Calculated properties

Compound; System; Method; Remark; Segregation energy from the ninth atomic layer to the sixth atomic layer (negative if favourable) [eV]
clean strained Si(001)-(2×1), ε_∥ = −3.0%; neutral Bi atom on Si's site, A = 2.22 nm² per surface cell; HSE06-D3(BJ)//r²SCAN+rVV10; "r2SCAN+rVV10 missed its lab check; its electronic state is in doubt; may include the trapping of the dopant's carrier"; -0.14